When Hf2ZrGeSi2N8 (space group C2) is calculated with PBE (remark: doubtful), the harmonic average of the effective mass of holes over crystal directions is 1.406 m_0.